We ran RPBE on bcc W Σ5 (001) twist grain boundary containing Si (A = 1.00 nm² per solute) (remark: the same calculation in r2SCAN missed its lab check) and found that its min E_seg vs. substitutional solute in bulk W (E_seg < 0: segregation favored) is -1.46 eV.